formula & symmetry & system & method & result \\
\hline
Li4Sr3Sn2N6 & C2/m & - & r2SCAN & enthalpy of formation -0.56 eV per atom \\
ordered K0.5Na0.5CaClBr2 & Amm2 & - & LDA & CBM effective mass 0.35 m₀ \\
CaSc2Pd3 & P4/mmm & - & SevenNet-l3i5 (machine-learned potential) & enthalpy of formation -0.86 eV per atom \\
MoN & I4/mmm & on the lattice of CrN & HSE06 & D(E) averaged from about 0.4 eV below to about 0.4 eV above EF 0.572 states/eV per atom; max. Γ phonon freq. (computed cell) 546.5 cm-1 \\